CsRb2Ag3AsP (R3m); PET-OMat-S (machine-learned potential); bulk modulus: 17 GPa
BaRh2Ge2 (I4/mmm), (101) surface, 11.8 Å film; HISS (remark: doubtful: it includes the strain energy of another functional's geometry); surface energy: 1.33 J/m2
cubic BaF2 (Fm-3m, cubic), neutral interstitial H atom (H_i), Ba-rich environment, 24 atoms per supercell; r²SCAN+D4; formation energy E_f: 2.20 eV
KMnSbCl6 (P312, trigonal); HLE16; calculated largest spacing between adjacent energy levels near the Fermi level: 3.874 eV; calculated electronic gap between occupied and empty levels: 3.874 eV
chalcopyrite AgInS2, Rh on the Ag site (Rh_Ag), 12.5% Rh substitution; PBEsol+DMFT; largest screened d-shell local moment in the paramagnetic phase: 1.535 Bohr magnetons; largest unscreened (instantaneous) d-shell local moment: 1.736 Bohr magnetons
Ti6Ga2C (P-62m), neutral C-on-Ga antisite, 27-atom cell, from the pure elements; PET-OMat-S (machine-learned potential); formation energy E_f: 1.15 eV
CaCoF5 (C2/c, monoclinic), Sr on the Ca site (Sr_Ca), 1/4 substitution; HSE12 (remark: not the ground state); calculated largest spacing between adjacent energy levels near the Fermi level: 4.938 eV; calculated electronic gap between occupied and empty levels: 4.938 eV; total magnetic moment per cell: 16 Bohr magnetons; highest spin magnetic moment among all atomic sites: 3.366 Bohr magnetons
CdHg2Zn3Te6 (P31m, trigonal); PBEsol; transverse elastic wave velocity in the polycrystal: 1.631 km/s; Debye temperature derived from elastic moduli: 173.1 K
La2RhZn3 (Pmm2), Cu substituting for Rh, 1 in 4; r²SCAN; lattice constant a: 3.902 Å; unit-cell edge length b: 4.512 Å; cell length c: 7.645 Å; average nearest-neighbor distance at the 3-coordinate dopant site: 2.546 Å; relative change in volume per atom: -0.388 %
Hf2MnCo3 (R-3m, rhombohedral), Cu on the Co site (Cu_Co), 1/12 substitution; HSE06 (remark: doubtful: it includes the strain energy of another functional's geometry); substitution energy E_sub: 0.46 eV
(11-20)-oriented Pt3Ag surface (R-3m, rhombohedral), thickness t = 5.5 Å; HSE06; N(E) within ~0.2 eV of E_F: 0.661 states/eV per atom
Cs3Li3As2 (R-3m, rhombohedral), neutral Li vacancy (V_Li), 32-atom host supercell; r²SCAN; total magnetic moment per cell: 1 Bohr magnetons; highest spin magnetic moment among all atomic sites: 0.191 Bohr magnetons
B3P2N (Cmcm); r²SCANh (remark: doubtful: it includes the strain energy of another functional's geometry); ΔH_mix relative to BN (P63/mmc) and BP (P63/mmc): 161.8 meV per atom
(110)-oriented ZrTaIr2 surface (P4/mmm, tetragonal), thickness t = 6.3 Å; HSE12s; N(E) within ~0.2 eV of E_F: 0.674 states/eV per atom
YbCu4Cd (F-43m, cubic), neutral interstitial H atom (H_i), 24-atom host supercell; r²SCAN+SOC (remark: doubtful: the average over energy may be far from the value at the Fermi level itself, and can even change the other way); N(E) within ~0.4 eV of E_F: 1.671 states/eV per atom
(101)-oriented CaIr2Zn4 surface (I4/mmm, tetragonal), thickness t = 12.3 Å; HSE06; N(E) within ~0.2 eV of E_F: 0.389 states/eV per atom